Sc18Hf4Zn41 (P1) was studied in r2SCAN meta-GGA, where its B0 equals 89 GPa.
Within r2SCAN meta-GGA, Na6CrO4(O2)2 (P21/c) is found to have a ρ of 2.64 g/cm³, a decomposition energy ΔEd (compound minus competing phases) of 55 meV atom⁻¹ and a cohesion energy of 3.72 eV per atom.
A neutral O-site vacancy in rhombohedral perovskite LaCuO3 (O-rich) was studied in r2SCAN+U, where its formation energy E_f equals 1.15 eV.
Within DFT (PBEsol), Ga5Al3GeO14 (P1) is found to have a formation energy per atom of -2.26 eV per atom.
Li4Au (I4/m) was studied in r2SCAN+rVV10, where its shear elastic modulus equals 12 GPa and its Young's modulus equals 32 GPa.
LuScZrWRu4 (11-20) (R3m) was studied in r2SCAN meta-GGA, where its surface energy σ equals 2.24 J/m^2.
Within HSE06 hybrid DFT, BiSc3S6 (Ia-3) is found to have a computed minimum direct band gap of 1.88 eV, a computed SOC-corrected band gap of 1.57 eV, a ρ of 3.89 g/cm³ and a decomposition energy ΔEd (compound minus competing phases) of 62 meV atom⁻¹.
Mg7PtMo16O56 (P1) was studied in HSE06 hybrid DFT, where its ρ equals 3.52 g/cm³.
Within r2SCAN+rVV10, MgTa6Se3 (I4/mmm) is found to have a shear elastic modulus of 43 GPa and a Young's modulus of 110 GPa.
LiTiRhGe (F-43m) was studied in r2SCAN meta-GGA, where its atomic volume equals 13.6 A^3/atom.
Within r2SCAN+rVV10, FeZr4Ru3Te4 (Pm) is found to have a shear elastic modulus of 63 GPa and a Young's modulus of 166 GPa.
Within an optimally tuned hybrid, MgSi4C4O (R3m) is found to have a computed electronic band gap of 3.48 eV.